Simulation summary

compound	case	method	remark	result
t-phase Hf₀.₅Zr₀.₅O₂ (P42/nmc) with 3.12% Mg (cation-site basis) and 1.56% compensating O vacancies (O-site basis)	in-plane lattice fixed to the polar phase's (001) plane at -2% biaxial strain, most stable orientation of this phase, one Zr₁₆Hf₁₅MgO₆₃ special quasirandom structure	r²SCAN+rVV10	-	volume per cation site 32.92 Å³; mean in-plane stress (positive if tensile) -3.3 GPa
wurtzite GaN with 41.7% In on the cation sublattice	cell relaxed to zero stress, single Ga₂₈In₂₀N₄₈ SQS, lowest-energy polarization inversion path found with no imposed uniformity, 48 f.u.	r²SCAN+rVV10	-	volume per cation site (at the transition state) 26.51 Å³; c/a ratio (at the transition state) 1.643; calculated band gap (at the transition state) 1.1 eV
t-phase HfO₂ (P42/nmc) with 12.5% Y (cation-site basis) and 3.12% compensating O vacancies (O-site basis)	in-plane lattice fixed to the polar phase's (111) plane at 0% biaxial strain, most stable orientation of this phase, one Hf₂₈Y₄O₆₂ special quasirandom structure	r²SCAN+rVV10	the tetragonal cell is distorted, and is tetragonal only on average	volume per cation site 33.50 Å³; mean in-plane stress (positive if tensile) 1.3 GPa
polar orthorhombic (Pca21) ZrO2 with Ce on 6.25% of the cation sites	clamped to the polar phase's (111) plane at -3% biaxial strain, in its own lowest orientation, one quasi-random Zr30Ce2O64 cell	r²SCAN+rVV10	-	volume per cation site 33.28 Å³; mean in-plane stress (positive if tensile) -12.4 GPa
HfO₂ + 12.5 at.% Gd (cation basis), orthorhombic Pbca, antipolar, with 3.12% of O sites empty to balance the dopant charge	zero external stress, random alloy modelled by one Hf₂₈Gd₄O₆₂ SQS	r²SCAN+rVV10	-	volume per cation site 33.94 Å³
Be-doped wurtzite AlN with 18.8% cation substitution and compensating N vacancies on 6.25% of N sites	zero external stress, random alloy modelled by one Al₃₉Be₉N₄₅ SQS	r²SCAN+rVV10	-	volume per cation site 20.23 Å³; c/a ratio 1.590; mean internal parameter u 0.3870
GaN in the B4 (wurtzite) structure	(0001) film, equibiaxial strain 0%, lowest known unconstrained path from this search for polarization switching in 48 f.u.	r²SCAN+rVV10	-	volume per cation site (at the transition state) 23.01 Å³; c/a ratio (at the transition state) 1.658; calculated band gap (at the transition state) 2.3 eV
Yb-substituted AlN in the layered hexagonal phase, kept flat, with Yb at 4.17% cation-site occupancy	zero external stress, random alloy modelled by one Al₄₆Yb₂N₄₈ SQS	r²SCAN+rVV10	-	volume per cation site 19.90 Å³; c/a ratio 1.260
polar o-HfO₂ with 9.38% of the cations replaced by Cd and 4.69% of the O sites left vacant as compensation	zero external stress, random alloy modelled by one Hf₂₉Cd₃O₆₁ SQS	r²SCAN+rVV10	-	volume per cation site 33.36 Å³; mean polar displacement of the anions from their fluorite sites 0.244 Å
HfO₂ in the polar orthorhombic Pca2_1 structure with Gd replacing 6.25% and Sc replacing 6.25% of the cations, charge-balanced by vacancies on 3.12% of the O sites	zero external stress, random alloy modelled by one Hf₂₈Gd₂Sc₂O₆₂ SQS	r²SCAN+rVV10	-	volume per cation site 33.57 Å³; mean polar displacement of the anions from their fluorite sites 0.253 Å
(Ca, Si)-codoped AlN in the rocksalt structure (8.33% and 8.33% of cation sites, respectively)	zero external stress, random alloy modelled by one Al₄₀Ca₄Si₄N₄₈ SQS	r²SCAN+rVV10	-	volume per cation site 17.24 Å³
t-Hf₀.₅Zr₀.₅O₂ (space group P42/nmc) co-doped with 6.25% Y and 3.12% Ce on cation sites plus 1.56% compensating V_O per O site	zero external stress, random alloy modelled by one Zr₁₅Hf₁₄Y₂CeO₆₃ SQS	r²SCAN+rVV10	-	volume per cation site 33.67 Å³